Calculated properties

Within GGA-PBEsol, RuCo₂Ni₂Si₁₀ (space group R3m, No. 160) (+3.6% biaxial strain in the (0001) plane) is found to have a density of states within about 0.4 eV of the Fermi level of 0.342 states/eV per atom, an energy relative to the unstrained cell of 26.51 meV/atom and a mean in-plane stress, positive in tension of 9.033 GPa.